DFT results

When a c-HfO2 (111) slab in vacuum (Fm-3m, 5 cation layers) (1 HF(ads) per side per cell, cell area 44 Å²) is calculated with one-shot HSE06 on r2SCAN+rVV10 orbitals and geometries (remark: not checked against measurements; the film left that phase as it relaxed, and what it became depends on the search; the bare film was held to its symmetry), the energy change from the bare film (per HF taken up, negative if favorable) is -2.544 eV.
When a free-standing Hf0.5Zr0.5O2 slab (parent phase: tetragonal P42/nmc, orientation: (001), cation layers: 6) (hkl for a 3.6 × 3.6 × 5.2 Å cell, Hf/Zr planes alternating, 1 × (O → NH) per face per 26 Å²) is calculated with HSE06 on r2SCAN+rVV10 geometries (remark: not checked against measurements; the bare film is only metastable; it may have no barrier to the lower form; only metastable), the energy change from the bare film (per O replaced by NH, taking up NH3 and giving off H2O, negative if favorable) is 0.999 eV.